Sr2CuO2At (space group #166), neutral copper-on-astatine antisite, relative to the pure elements, supercell of 42 atoms / r²SCAN / formation energy E_f 4.33 eV
Na3Ag2AuC6 (space group #12) / r2SCAN+rVV10 / CBM effective mass 0.31 mₑ
MgLaCu2 (space group #194) / HSE (remark: doubtful: it includes the strain energy of another functional's geometry) / enthalpy of formation -0.19 eV/atom
Fe11Ge5 (space group #221), neutral iron-site vacancy (next to 8 Fe), Ge-rich environment, 32 atoms per supercell / GGA-PBEsol / formation energy E_f 1.50 eV